Sc6SiS5 [C2/m] by r2SCAN+rVV10 -> magnetization M 0.00 μB per atom
Zn2K2O3 [P21/c, monoclinic] by r2SCAN -> self-trapped hole (STH) level above E_v 0.80 eV, self-trapped hole (STH) binding energy 0.17 eV
W2NdRbO8 [C2/c, monoclinic] by r2SCAN -> electronic contribution to the dielectric constant from r2SCAN 4.04
Sr2VCl6 [P21/c] by r2SCAN -> computed bandgap energy 2.63 eV
Bi4In4Ba3(012) surface [Immm, orthorhombic] by r2SCAN+rVV10 -> surface energy σ 0.54 J/m2
CaZnOS [P63mc] by r2SCAN -> electronic contribution to the dielectric constant from r2SCAN 4.44
Fe2MoB4 [Immm, orthorhombic] by r2SCAN -> magnetization M 0.00 μB per atom
Ti3RuO8 [Immm] by r2SCAN -> magnetization M 0.00 μB per atom
La8TaV7O32 [P1] by HSE06 -> atomic volume 14.0 Å³ per atom
ErNaP2S6 [P-1, triclinic] by r2SCAN -> formation enthalpy -1.08 eV per atom
CuHg2BS4 [Pmn21] by HSE06 -> computed lowest direct bandgap 1.47 eV, computed E_g (with SOC) 1.47 eV
AuSm3O6 [P-1, triclinic] by HSE06 (remark: 4f levels left out) -> computed lowest direct bandgap 3.49 eV, computed E_g (with SOC) 3.45 eV
Ca4Mn2O7 [Cmce] by r2SCAN -> K_0 116 GPa
orthorhombic beryllium silicon nitride(010) surface by G0W0@r2SCAN, with the vacuum from r2SCAN -> EA (G0W0) 1.01 eV
Hf2ScSb(110) surface [I-4, tetragonal] by r2SCAN -> r2SCAN energy change on adsorption of H2O without dissociation -1.02 eV
Ba5B3O9Cl [C2221, orthorhombic] by r2SCAN -> volumetric mass density 4.82 g/cm³, energy above the lowest-energy combination of other phases -14 meV per atom, cohesive energy per atom 6.14 eV per atom